Simulation summary

GGA-PBEsol gives Nb6IrAl (space group Pm-3) a Voigt-Reuss-Hill Poisson ratio ν_VRH of 0.299, an isotropic aggregate VP of 5.873 km s⁻¹, an isotropic aggregate VS of 3.144 km s⁻¹ and a θD from elastic constants of 408.2 K. GGA-PBEsol predicts that Y4AgZn (space group P4/mmm) has a single-crystal elastic constant C33 of 80.05 GPa, a single-crystal elastic constant C44 of 38.90 GPa, a Voigt-Reuss-Hill Poisson ratio ν_VRH of 0.282, an isotropic aggregate VP of 4.006 km s⁻¹, an isotropic aggregate VS of 2.208 km s⁻¹ and a θD from elastic constants of 248.7 K.